Compound; Space group; Case; Theory; Result
LaZnIn; P63mc; Hg substituting for In, 1 in 8; DFT (PBEsol); density of electronic states g(E) within roughly 0.4 eV on either side of the Fermi level 0.590 states/eV per atom
triclinic GaIn3La3; P-1; neutral Ga vacancy (V_Ga), 28-atom supercell; hybrid DFT (HSE06); density of electronic states g(E) within roughly 0.4 eV on either side of the Fermi level 0.711 states/eV per atom
cubic AgPd7; Fm-3m; -; hybrid DFT (HSE06); density of electronic states g(E) within roughly 0.4 eV on either side of the Fermi level 0.935 states/eV per atom
tetragonal Ga4Ni3RuY2; P-4m2; Sn incorporated on the Ga sublattice (Sn_Ga) (site 2 of 3), 1 out of 16; hybrid DFT (HSE06); density of electronic states g(E) within roughly 0.4 eV on either side of the Fermi level 0.405 states/eV per atom
hcp Cu; P63/mmc; under +1.5% of biaxial strain in the (0001) plane; rSCAN; density of electronic states g(E) within roughly 0.4 eV on either side of the Fermi level 0.310 states/eV per atom
D022 vanadium trialuminide; -; Ta incorporated on the Al sublattice (Ta_Al) (site 2 of 2), 1 out of 27; DFT (PBEsol); density of electronic states g(E) within roughly 0.4 eV on either side of the Fermi level 0.435 states/eV per atom
orthorhombic Ge3In2N8Zn3; Cmm2; neutral Zn-on-Ge antisite (Zn_Ge) (site 1 of 2), 32-atom supercell; DFT (r2SCAN); density of electronic states g(E) within roughly 0.4 eV on either side of the Fermi level 0.217 states/eV per atom
Ta3Nb2Au; Cmmm; -; DFT (PBEsol); "density of electronic states g(E) within roughly 0.4 eV on either side of the Fermi level 0.855 states/eV per atom; enthalpy of mixing ΔH_mix from the Cmmm end members Nb5Au and Ta5Au -14.22 meV atom⁻¹"
cubic IrPt3; Pm-3m; neutral Ir vacancy (V_Ir), 32-atom supercell; DFT (PBEsol); density of electronic states g(E) within roughly 0.4 eV on either side of the Fermi level 1.462 states/eV per atom
tetragonal Ba4Ca5; I4/mmm; neutral Ca self-interstitial (Ca_i), 27-atom supercell; DFT (r2SCAN); density of electronic states g(E) within roughly 0.4 eV on either side of the Fermi level 1.479 states/eV per atom
rhombohedral Cu2NiSr; R3m; neutral Sr vacancy (V_Sr), 32-atom supercell; DFT (PBEsol); density of electronic states g(E) within roughly 0.4 eV on either side of the Fermi level 0.515 states/eV per atom
Ba2Mg3In4Al; C222; Sn substituting for Mg (4-fold site), 1 in 9; hybrid DFT (HSE06); density of electronic states g(E) within roughly 0.4 eV on either side of the Fermi level 0.359 states/eV per atom
monoclinic Al5AsGa3N7; Cm; Sn incorporated on the Ga sublattice (Sn_Ga) (site 1 of 3), 1 out of 6; r2SCAN+SOC; density of electronic states g(E) within roughly 0.4 eV on either side of the Fermi level 0.078 states/eV per atom
L21 AlCo2Mn; -; Pb incorporated on the Mn sublattice (Pb_Mn), with 25% lead; r2SCAN+rVV10; "density of electronic states g(E) within roughly 0.4 eV on either side of the Fermi level 0.671 states/eV per atom; spin polarisation near the Fermi level 9.94 %; total magnetization of the cell 14.86 μB; largest single-site spin moment (m_max) 3.190 μB"
hexagonal Ge2Rh3Zr; P63/mmc; neutral Rh vacancy (V_Rh) (11-fold site), 36-atom supercell; DFT (PBEsol); density of electronic states g(E) within roughly 0.4 eV on either side of the Fermi level 0.431 states/eV per atom
monoclinic Al3Ti8; C2/m; In incorporated on the Al sublattice (In_Al) (next to 12 Ti), 1 out of 9; DFT (r2SCAN); density of electronic states g(E) within roughly 0.4 eV on either side of the Fermi level 0.980 states/eV per atom
tetragonal CaNi4Sn2; I4/mcm; Bi incorporated on the Sn sublattice (Bi_Sn), 1 out of 8; r2SCAN+SOC; density of electronic states g(E) within roughly 0.4 eV on either side of the Fermi level 0.636 states/eV per atom
monoclinic Mo3P8Ta3W2; Pm; neutral W-on-Ta antisite (W_Ta) (site 2 of 3), 32-atom supercell; WC; density of electronic states g(E) within roughly 0.4 eV on either side of the Fermi level 0.413 states/eV per atom
monoclinic Al2Cu3In3Ni2; Cm; -; DFT (PBEsol); "density of electronic states g(E) within roughly 0.4 eV on either side of the Fermi level 0.319 states/eV per atom; enthalpy of mixing ΔH_mix from the Cm end members Ni2Cu3Al5 and Ni2Cu3In5 27.10 meV atom⁻¹"
rhombohedral Al2N3Ti5; R-3m; neutral Al-on-N antisite (Al_N) (site 1 of 2), 40-atom supercell; OFR2; density of electronic states g(E) within roughly 0.4 eV on either side of the Fermi level 0.455 states/eV per atom
tetragonal Ni3PdSn4Sr2; P-4m2; neutral Sn self-interstitial (Sn_i), 30-atom supercell; DFT (PBEsol); density of electronic states g(E) within roughly 0.4 eV on either side of the Fermi level 0.538 states/eV per atom
trigonal Mo3S3Se5V; P3m1; -; r2SCAN+D3(BJ); "density of electronic states g(E) within roughly 0.4 eV on either side of the Fermi level 0.191 states/eV per atom; spin polarisation near the Fermi level -18.21 %; largest single-site spin moment (m_max) 1.012 μB"
cubic Cr2Ta; Fd-3m; Au incorporated on the Cr sublattice (Au_Cr), 1 out of 16; OFR2; density of electronic states g(E) within roughly 0.4 eV on either side of the Fermi level 0.996 states/eV per atom
Pt5Ag3; C2/m; Cu substituting for Ag (site 1 of 2), 1 in 9; TASK; density of electronic states g(E) within roughly 0.4 eV on either side of the Fermi level 0.812 states/eV per atom